DFT results

Ti2TaWAl8 (Imm2), +1.5% [100] uniaxial strain by DFT-PBEsol -> near-Fermi-level density of states (DOS, window half-width ≈ 0.4 eV) 0.508 states/eV per atom, strain energy E_s 1.650 meV/atom, uniaxial stress (tension positive) 2.207 GPa
MgCdZn3O5 (R3m) by MACE-MPA-0+D3(BJ) (machine-learned potential) (remark: without LO-TO splitting) -> highest Γ-point phonon frequency 566 cm-1
TaSi (P63/mmc), P = 4.5 GPa by DFT-r2SCAN -> volume per atom 20.0 Å³/atom
MnSiO4 (Cmmm) by mBJ (remark: not the ground state) -> hole effective mass (harmonic mean over directions) 2.087 m_e, largest local spin magnetic moment μ_spin 2.556 μB
GaAlBP3 (P3m1) by WC -> hole effective mass (harmonic mean over directions) 0.273 m_e
W2S3Se (Pmm2), -1% [001] uniaxial strain by PET-OMAD-S+D3(BJ) (machine-learned potential) -> volume per atom 17.0 Å³/atom
CoFe (R-3m) by DFT-PBEsol (remark: doubtful) -> near-Fermi-level density of states (DOS, window half-width ≈ 0.2 eV) 1.148 states/eV per atom, spin polarization near E_F -47.66 %
FeCo2Ni (P4/mmm) by DFT-PBE -> magnetization M 1.65 μ_B/atom
TiNbAl6 (C2/m) by PET-OMat-S (machine-learned potential) -> compression modulus 115 GPa
magnesium germanium nitride (P3m1), in the MgSiN2 lattice by DFT-PBE -> elastic stiffness coefficient c33 373.6 GPa, elastic stiffness coefficient c44 46.17 GPa, Hill-averaged Poisson ratio 0.339, longitudinal wave velocity of the polycrystalline aggregate 7.990 km/s, shear sound speed (polycrystalline) 3.946 km/s, elastic Debye temperature θ_D 591.5 K
Na3NbO8 (I-42m) by SCAN (remark: doubtful) -> hole effective mass (harmonic mean over directions) 5.164 m_e
Mg4TiSnO8 (F-43m), +1.5% shear strain between [110] and [001] by DFT-HSE06 -> calculated band-gap energy 4.73 eV
cubic zirconium monocarbide by MACE-MPA-0 (machine-learned potential) (remark: without LO-TO splitting) -> highest Γ-point phonon frequency 359 cm-1 [experiment: zone-centre TO phonon = 13 THz (zone-centre optical mode, TO and LO not distinguished)]
GaNbS2Se2 (Pm) by r²SCAN+rVV10 -> calculated band-gap energy 0.00 eV
AgAuAl (R3m) by SevenNet-l3i5 (machine-learned potential) (remark: without LO-TO splitting) -> highest Γ-point phonon frequency 301 cm-1
niobium phosphide (I41md) by WC -> volume per atom 15.7 Å³/atom